crystal & symmetry & method & 11 component of the elastic stiffness tensor in Voigt notation [GPa] & 12 component of the elastic stiffness tensor in Voigt notation [GPa] & 13 component of the elastic stiffness tensor in Voigt notation [GPa] & 22 component of the elastic stiffness tensor in Voigt notation [GPa] & 23 component of the elastic stiffness tensor in Voigt notation [GPa] & 33 component of the elastic stiffness tensor in Voigt notation [GPa] \\
\hline
Ta$_{4}$W$_{3}$Rh & Pmmm & DFT (r2SCAN) & 402 & 190 & 183 & 385 & 196 & 399 \\